MgS (space group P3m1), +2% biaxial strain in the (0001) plane, other dimensions held / DFT (r2SCAN) / strain energy per atom: 7.690 meV atom⁻¹ / mean in-plane normal stress in the tension-positive convention: 2.609 GPa